First-principles data

Calculations on BaLaN₄ (C2) with DFT (r2SCAN) yield an average Bader volume of Ba of 24.1 Å³, an average Bader volume of La of 20.3 Å³ and an average Bader volume of N of 13.4 Å³.